Computed values

Compound	Case	Method	Remark	E_t − E_v (+1/0), Si0.75Ge0.25 [eV]	E_t − E_v (0/-1), Si0.75Ge0.25 [eV]
SiO2 on Si0.75Ge0.25(001) strained to Si	Si dangling bond (backed by two Si and one Ge, a model of the Pb1 centre) with added S near the interface, 1.0 Å into the Si0.75Ge0.25 from interface 1	DFT-HSE06	one site in one model; a lower structure may be missing; the passivant also bonds to other atoms; its rebonding leaves an atom further out short of a bond; its depth differs with its charge; this method missed its lab check	0.02	0.78